Relaxed structures from a DFT study of the aqueous cleavage of the Hf-N bond of Hf(NH2)3-NHHf(NH2)3 (a cluster model of a nitrogen-rich nitride of Hf) by HF with H3O⁺; 3 further explicit waters, its parts already together

They can include metastable forms and fragments. Learned potentials proposed many of the starting structures.

The reactants' complex (1 F, 23 H, 2 Hf, 7 N and 4 O atoms, charge +1, singlet), relaxed in B3LYP-D4 in a continuum of water:
37
pbc="F F F"
N 0.36 0.269 -2.735
Hf -1.233 0.782 -1.049
N -2.104 2.163 -2.861
N -2.379 -0.841 -2.384
N -0.663 -0.775 0.189
Hf 1.13 -1.102 1.193
N -0.237 -1.621 3.12
N 2.751 -1.163 3.003
N 0.98 1.078 2.103
F 2.466 1.758 -1.534
O 1.416 -3.09 1.019
O 0.095 2.193 -0.532
O 2.484 -0.383 -0.065
O -2.925 1.388 -0.123
H 0.584 -0.729 -2.762
H 1.234 0.766 -2.487
H -3.085 1.961 -3.077
H -3.6 2.023 -0.394
H -1.852 -1.718 -2.439
H -2.576 -0.564 -3.35
H -1.357 -1.519 0.32
H -0.74 -0.818 3.507
H -0.956 -2.293 2.839
H 2.497 -0.632 3.841
H 2.936 -2.121 3.315
H 1.871 1.468 2.42
H 1.305 -3.833 1.624
H 2.532 0.443 -0.621
H 0.657 1.665 1.318
H 3.65 -0.787 2.689
H 0.26 -2.051 3.905
H -2.078 3.144 -2.568
H 0.315 1.213 2.869
H 0.121 0.535 -3.693
H -3.284 -1.079 -1.966
H -1.602 2.122 -3.752
H 1.028 2.146 -0.881

The reactants' complex (1 F, 23 H, 2 Hf, 7 N and 4 O atoms, charge +1, singlet), relaxed in B3LYP-D4 in a continuum of water:
37
pbc="F F F"
N 0.326 0.097 -2.555
Hf -1.372 0.884 -1.108
N -2.038 1.863 -3.233
N -2.555 -0.936 -2.17
N -0.867 -0.511 0.345
Hf 0.984 -0.997 1.135
N -0.119 -1.302 3.236
N 2.858 -1.544 2.597
N 1.281 1.109 2.192
F 2.397 2.363 -0.11
O 1.036 -2.979 0.751
O -0.129 2.387 -0.725
O 2.224 -0.235 -0.248
O -3.142 1.58 -0.44
H 1.115 -0.125 -1.929
H 0.662 0.799 -3.219
H -3.054 1.962 -3.309
H -3.853 2.104 -0.828
H -1.95 -1.729 -2.398
H -3.063 -0.706 -3.028
H -1.653 -1.078 0.683
H -0.841 -0.592 3.386
H -0.601 -2.206 3.261
H 3.2 -0.794 3.204
H 2.665 -2.341 3.211
H 1.72 1.737 1.494
H 1.652 -3.666 1.035
H 2.392 0.747 -0.27
H 0.391 1.537 2.457
H 3.655 -1.822 2.017
H 0.483 -1.279 4.065
H -1.653 2.808 -3.321
H 1.868 1.127 3.029
H 0.127 -0.746 -3.099
H -3.256 -1.298 -1.516
H -1.736 1.354 -4.068
H 0.846 2.423 -0.525
